Calculated properties

The neutral point defect $\mathrm{Ni_{Al}}$ in NiAl (R-3m, No. 166) (+1.6% biaxial strain in the (0001) plane (cubic {111}), 32-atom supercell, Al-rich conditions) was studied in PBE, where its defect formation energy equals 1.33 eV.

Within r2SCAN+D3(BJ), the point defect $\mathrm{Pb_{Al}}$ (site 1 of 2) in dhcp Al (+2% biaxial strain in the (0001) plane, 1/36 doping) is found to have an average DOS within approximately ±0.4 eV of the Fermi level of 0.383 states/eV per atom.

Sr$_2$ZrTiO$_6$ (Fm-3m, No. 225) was studied in WC, where its theoretical electronic band gap equals 2.44 eV.

Within PBE, face-centered cubic Pt (remark: doubtful) is found to have an average DOS within approximately ±0.4 eV of the Fermi level of 1.565 states/eV per atom.

the L12 Fe$_3$Ga (111) surface (4.2 Å slab) was studied in PBEsol, where its magnetic moment per atom equals 1.81 Bohr magnetons per atom.

Tl3NbSe4 (I-43m) was studied in PET-OMat-S (machine-learned potential), where its V/N equals 32.7 Å³/atom.

Within PBE, the neutral point defect $\mathrm{Ge_{i}}$ in Si$_2$CGe (R3m, No. 160) (supercell size: 28 atoms, reference: pure elements) (remark: doubtful: it includes the strain energy of another functional's geometry) is found to have a defect formation energy of 0.86 eV.

Within r2SCAN, the neutral point defect $\mathrm{V_{Be}}$ (site 2 of 3) in Be$_{12}$Pt (I4/mmm, No. 139) (in the platinum-rich limit, using a cell of 52 atoms) is found to have a defect formation energy of 0.13 eV.

the HfZr$_2$N$_3$ (001) surface (Immm, No. 71) (9.6 Å slab) was studied in PBEsol, where its average DOS within approximately ±0.2 eV of the Fermi level equals 0.375 states/eV per atom.

Within PBEsol, the Ni$_2$Cu (100) surface (I4/mmm, No. 139) (3.7 Å slab) is found to have a magnetic moment per atom of 0.46 Bohr magnetons per atom.

Within WC, the SiSn (0001) surface (P-6m2, No. 187) (20.9 Å slab, dangling bonds saturated with H) is found to have a conduction band minimum below the vacuum level of 4.14 eV.

the alpha-Na$_2$MgPb (10-10) surface (8.9 Å slab) was studied in PBE, where its γ$_{surf}$ equals 0.53 J m-2.

TaNb$_2$CN$_2$ (Immm, No. 71) was studied in PET-OMat-S (machine-learned potential) (remark: without LO-TO splitting), where its maximum zone-center phonon frequency (no LO-TO splitting) equals 718 1/cm.

The (001) surface of Ta3Ge4Si2 (C2) (20.0 Å film) was studied in PBEsol, where its average DOS within approximately ±0.2 eV of the Fermi level equals 0.547 states/eV per atom.

Within r2SCAN, AlGaN$_2$ (Cm, No. 8) (remark: doubtful: it includes the strain energy of another functional's geometry) is found to have an E$_{form}$ of -1.14 eV atom⁻¹.

A (100) film of Ga2O3 (about 12 Å thick, with Al for the outermost Ga) was studied in PBEsol+D3(BJ), where its ionisation energy equals 6.80 eV.

Within PET-OMat-S (machine-learned potential), Pt$_4$Ni$_3$PdSi$_8$ (Pm, No. 6) is found to have an E$_{form}$ of -0.57 eV atom⁻¹.

Within PBE, the (010) surface of MgMnS2 (Cm) (7.3 Å film) (remark: not the ground state) is found to have a γ$_{surf}$ of 0.41 J m-2.

Hg substituting for Sc (6-fold site) in ScGaO3 (Cm) (1 in 6) was studied in PBE, where its cell spin magnetic moment equals 1 μ_B and its maximum local spin moment equals 0.161 μ_B.

Within HSE06@PBE, the point defect $\mathrm{Ge_{Si}}$ (site 1 of 4) in SiO$_2$ (P1, No. 1) (1/8 substitution) is found to have a theoretical maximum bandgap in the neighbourhood of the Fermi energy of 7.151 eV and a theoretical energy gap between occupied and unoccupied states of 7.151 eV. As measured, undoped SiO2 (phase not stated) has a band gap of 9.0 eV (300 K).

An atomically thin sheet of 2H-WS$_2$ (P6$_3$/mmc, No. 194) (3-layer) was studied in r2SCAN+rVV10, where its cleavage energy E$_{cl}$ equals 0.39 J m-2.

The neutral point defect $\mathrm{V_{Mo}}$ in WMoS$_4$ (R3m, No. 160) (24-atom host supercell) was studied in LDA (remark: doubtful: the moment doesn't fit the electron count, so bands are partly filled on this k-mesh), where its theoretical energy gap between occupied and unoccupied states equals 0.000 eV.

Within LDA, KRbSn$_2$O$_3$ (R-3m, No. 166) is found to have an incompressibility of 34 GPa.

the B2 RuSi (110) surface (4.1 Å slab) was studied in PET-OMAD-S (machine-learned potential), where its γ$_{surf}$ equals 1.91 J m-2.

The neutral point defect $\mathrm{V_{O}}$ (4-fold site) in cubic In$_2$Ge$_2$O$_7$ (44-atom host supercell) was studied in HSE06@PBE (remark: doubtful), where its theoretical maximum bandgap in the neighbourhood of the Fermi energy equals 2.461 eV. Measurements on undoped In2Ge2O7 (C2/m) find a band gap of 4.43 eV.

the zinc-blende GaN (110) surface (11.2 Å slab) was studied in Tersoff (force field), where its γ$_{surf}$ equals 2.04 J m-2.

the Ni$_2$Cu$_3$ (001) surface (Immm, No. 71) (18.6 Å slab) was studied in optB88-vdW, where its theoretical electronic band gap equals 0.00 eV.

Within PBEsol, the point defect $\mathrm{Zn_{Cu}}$ (site 2 of 3) in η2-AlCu (C2/m, No. 12) (dopant: Zn, 20%) is found to have an average DOS within approximately ±0.4 eV of the Fermi level of 0.236 states/eV per atom.

Within PBEsol, the TiPdSi$_2$ (010) surface (Pmc2$_1$, No. 26) (9.5 Å slab) is found to have an average nearest-neighbor distance of 2.413 Å, a height difference between the highest and lowest nuclei in the film of 8.806 Å and a minimum interatomic distance of 2.343 Å.

the tetragonal BaO$_2$ (001) surface (I4/mmm, No. 139) (13.5 Å slab) was studied in HSE06@PBE, where its theoretical direct band gap equals 4.051 eV.

the Cd$_2$SSe (11-20) surface (P3m1, No. 156) (6.3 Å slab) was studied in PBE+D3(BJ), where its conduction band minimum below the vacuum level equals 3.98 eV.

TaWMo$_2$S$_8$ (P3m1, No. 156) was studied in GFN1-xTB (tight binding) (remark: doubtful: it relaxed to a cell whose proportions differ from the given one's by over 8%), where its incompressibility equals 58 GPa.